Simulation summary

NbVW2 (Fm-3m, No. 225) by HSE → formation energy -0.02 eV per atom
MgTiN2 (R-3m, No. 166) by HSE (remark: doubtful: it includes the strain energy of another functional's geometry) → formation energy -1.50 eV per atom
ordered MnHgSe0.5Te1.5 (P3m1, No. 156) by rev-vdW-DF2 (remark: not the ground state; doubtful: it includes the strain energy of another functional's geometry) → formation energy 0.01 eV per atom
CdNbNi2 (P4/mmm, No. 123) by RPA@r2SCAN → formation energy -0.07 eV per atom